First-principles data

At the PBEsol+D3(BJ) level, CaMg3F8 [Immm, orthorhombic] (remark: doubtful: it includes the strain energy of another functional's geometry) shows an energy of mixing from MgF2 and CaF2 in the P42/mnm structure of 28.40 meV/atom.